Within SevenNet-l3i5 (machine-learned potential), a (11$\bar{2}$0)-oriented InSiO$_3$ surface (P$\bar{3}$1m, trigonal) (slab thickness = 4.8 Å) is found to have a surface energy of 0.75 J/m2. Within MEAM (force field), a (100)-oriented NiCo$_3$ surface (Pmmn, orthorhombic) (slab thickness = 7.9 Å) is found to have a surface energy of 1.77 J/m2. a (100)-oriented Ru$_2$LaGeSi surface (I4mm, tetragonal) (slab thickness = 6.3 Å) was studied in DFT-HSE06 (remark: doubtful: it includes the strain energy of another functional's geometry), where its surface energy equals 2.12 J/m2. Within GAM, the (10-10) surface of D019 Fe3Ga (P63/mmc) (13.2 Å film) (remark: doubtful: it includes the strain energy of another functional's geometry) is found to have a surface energy of 1.97 J/m2.